Computed values

DFT (r2SCAN) run on Cs2MoI3Br3 [#164], biaxial ε∥ = +1%, (0001) plane finished: lattice constant a = 7.992 Å, c-axis lattice parameter = 13.03 Å, ρ_calc = 4.526 g/cm³, average nearest-neighbor distance = 2.944 Å, shortest I–neighbor distance in the first coordination shell = 2.772 Å, longest I–neighbour distance in the first coordination sphere = 2.772 Å